First-principles data

## Ti11ReB24 (R-3m)
r²SCAN results
G-modulus: 258 GPa
Young modulus: 586 GPa